Calculations on PrRh2Si2 (I4/mmm) with r2SCAN yield a daylight transmittance of a 10 nm film of 35 %, a width of the energy range where the principal components of Re ε differ in sign of 0.00 eV and a mean imaginary dielectric constant ε₂ due to interband transitions at wavelengths of 800 to 2500 nm of 32.